Calculations on a neutral P vacancy (5-fold site) in Ca2ScRh7P3 (I-4m2) (26-atom cell, from the pure elements) with hybrid DFT (HSE06) (remark: doubtful: it includes the strain energy of another functional's geometry) yield a defect formation energy of 4.35 eV.
Calculations on neutral interstitial Zr (Zr_i) in Hf2ZrRh (P4/mmm, tetragonal) (32-atom cell, from the pure elements) with BEEF-vdW (remark: doubtful: it includes the strain energy of another functional's geometry) yield a defect formation energy of 4.35 eV.
With DFT (r2SCAN), we obtain for neutral interstitial Cd (Cd_i) in CdIn2GeN4 (I-42m, tetragonal) (32-atom cell, from the pure elements) (remark: doubtful) a defect formation energy of 6.08 eV.
Calculations on a neutral Cr vacancy in CrAl7 (Fm-3m) (32-atom cell, Al-rich) with MACE-MPA-0 (machine-learned potential) yield a defect formation energy of 0.45 eV.
With SG4, we obtain for a neutral vacant Al site (VAl) (4-fold site) in Sr2AuZn4Al3 (P-4m2, tetragonal) (40-atom cell, from the pure elements) a defect formation energy of 1.35 eV.
Calculations on a neutral Ge vacancy in Ta5BGe3 (P63/mcm) (36-atom cell, from the pure elements) with DFT (r2SCAN) yield a defect formation energy of 2.32 eV.
Calculations on a neutral vacant S site (VS) (site 5 of 9) in Ta2W3S9Se (R3m, rhombohedral) (45-atom cell, from the pure elements) with MACE-MPA-0 (machine-learned potential) (remark: doubtful: it includes the strain energy of another functional's geometry) yield a defect formation energy of 2.54 eV.
With DFT (r2SCAN), we obtain for a neutral Pt-on-Pd antisite (next to 2 Fe, 6 Ni, 2 Pd and 2 Pt) in FePtPd3Ni3 (P-4m2) (32-atom cell, from the pure elements) a defect formation energy of -0.33 eV.